Calculated properties

1. BiSbSeTe2 [R3m, #160]: PBE+D3(BJ) lattice parameter along the a axis 4.249 Å, c-axis lattice parameter 29.22 Å, ρ_calc 7.252 g/cc, average nearest-neighbor distance 2.988 Å, mean interlayer distance 9.740 Å